First-principles data

| formula | space group | system | functional | remark | defect contribution to the thermal resistivity at 300 K [m K/kW] |
|---|---|---|---|---|---|
| beta-trisilicon tetranitride | #176 | Rh$_\text{Si}$, charge +1, no free-carrier scattering, 1e20 defects/cm³, averaged over directions | PBEsol (partly with r2SCAN force constants) + T-matrix and Boltzmann transport | the same calculation in r2SCAN missed its lab check on dopants that give free carriers; the defect's scattering is probably a little low; may not be converged in the phonon mesh; this method makes the pure crystal's conductivity far too high | 13 |